Simulation summary

When tetragonal Cs$_{2}$NiF$_{5}$ (P4/mmm) is calculated with HSE06 (remark: doubtful), the hole effective mass (harmonic mean over directions) is 1.655 m₀. We ran BEEF-vdW on YSc3InN5 (Imm2) and found that its hole effective mass (harmonic mean over directions) is 0.459 m₀. When rhombohedral sulfur is calculated with r2SCAN (remark: doubtful), the hole effective mass (harmonic mean over directions) is 2.924 m₀. We ran r2SCAN on double perovskite NaLa$_{2}$TaO$_{6}$ (+1.5% shear strain between [010] and [001]) (remark: doubtful) and found that its hole effective mass (harmonic mean over directions) is 3.035 m₀. When monoclinic ordered Sc$_{0.5}$Al$_{0.5}$N (C2/m) is calculated with PBEsol, the hole effective mass (harmonic mean over directions) is 0.417 m₀. We ran LDA on orthorhombic HfO$_{3}$ (Cmcm) (remark: doubtful) and found that its hole effective mass (harmonic mean over directions) is 3.119 m₀. We ran HLE17 on cubic Na$_{9}$AsTe$_{3}$ (Pm$\bar{3}$m) (remark: doubtful) and found that its hole effective mass (harmonic mean over directions) is 1.364 m₀. When delafossite InAgO2 (R-3m) (+1.12% shear strain between [1-100] and [11-20]) is calculated with PBEsol (remark: doubtful: the gap is so narrow that the bands may be inverted), the hole effective mass (harmonic mean over directions) is 0.934 m₀. When monoclinic C$_{10}$H$_{6}$Tl$_{2}$F$_{4}$N$_{4}$ (C2/m) is calculated with HSE06+D3(BJ) (remark: doubtful), the hole effective mass (harmonic mean over directions) is 2.604 m₀. We ran AK13 on Y3ScO6 (R3) (+1.6% uniaxial strain along [0001]) (remark: doubtful) and found that its hole effective mass (harmonic mean over directions) is 2.732 m₀. We ran r2SCAN on trigonal CaSnTeO$_{6}$ (P312) (+3% uniaxial strain along [1-100], other dimensions held) and found that its hole effective mass (harmonic mean over directions) is 3.539 m₀, its elastic strain energy is 8.645 meV atom⁻¹ and its uniaxial tensile stress (negative in compression) is 7.185 GPa. We ran r2SCAN on Sc3SbIn2F14 (Imm2) (at 20 GPa) (remark: doubtful) and found that its hole effective mass (harmonic mean over directions) is 3.587 m₀. When SnC2N2Se2 (P-1) (at 2 GPa) is calculated with vdW-DF (remark: doubtful), the hole effective mass (harmonic mean over directions) is 0.582 m₀. When CsRbCaFeH6 (P3m1) is calculated with LDA (remark: doubtful: the gap is so narrow that the bands may be inverted), the hole effective mass (harmonic mean over directions) is 5.576 m₀. When tetragonal ScTaN$_{2}$O (P4mm) is calculated with WC (remark: doubtful), the hole effective mass (harmonic mean over directions) is 0.579 m₀. When monoclinic Ca$_{3}$La$_{3}$As$_{2}$PS$_{3}$ (Cm) is calculated with r2SCAN, the hole effective mass (harmonic mean over directions) is 0.675 m₀. When Rb2KCs3O6 (No. 44) (+1.2% biaxial strain in the (001) plane) is calculated with r2SCAN, the hole effective mass (harmonic mean over directions) is 2.258 m₀, the elastic strain energy is 0.864 meV atom⁻¹ and the mean in-plane stress σ$_{∥}$ (positive = tensile) is 0.602 GPa. When La6IrO12 (R-3) is calculated with mBEEF, the hole effective mass (harmonic mean over directions) is 4.447 m₀ and the largest local spin magnetic moment μ$_{spin}$ is 1.578 Bohr magnetons. We ran HISS on rhombohedral NiCo$_{2}$HfO$_{6}$ (R3) (+2.4% biaxial strain in the (0001) plane) and found that its hole effective mass (harmonic mean over directions) is 6.392 m₀ and its largest local spin magnetic moment μ$_{spin}$ is 1.754 Bohr magnetons. When HfZr2Se6 (P-31c) (+2% biaxial strain in the (0001) plane) is calculated with r2SCAN+D3(BJ), the hole effective mass (harmonic mean over directions) is 0.548 m₀, the elastic strain energy is 8.430 meV atom⁻¹ and the mean in-plane stress σ$_{∥}$ (positive = tensile) is 2.632 GPa. When monoclinic Ba$_{2}$PbTeO$_{6}$ (C2/m) is calculated with PBEsol, the hole effective mass (harmonic mean over directions) is 0.903 m₀. When trigonal silicon carbide (P3m1) (+2% uniaxial strain along [1-100]) is calculated with LDA, the hole effective mass (harmonic mean over directions) is 0.653 m₀, the elastic strain energy is 5.948 meV atom⁻¹ and the uniaxial tensile stress (negative in compression) is 9.362 GPa. Experimentally, unstrained SiC (α, P63mc) has a hole mass of 1 m_e (weighted average). We ran MGGAC on cubic Ba$_{2}$UMgS$_{6}$ (Fm$\bar{3}$m) and found that its hole effective mass (harmonic mean over directions) is 0.686 m₀. When tetragonal B$_{7}$NP$_{6}$ (I$\bar{4}$m2) is calculated with GFN1-xTB (tight binding), the hole effective mass (harmonic mean over directions) is 0.297 m₀, the Hill-averaged shear modulus G$_{H}$ is 131.2 GPa, the Young's modulus (Voigt–Reuss–Hill average) is 315.3 GPa, the C11 is 380.7 GPa and the C12 is 43.45 GPa.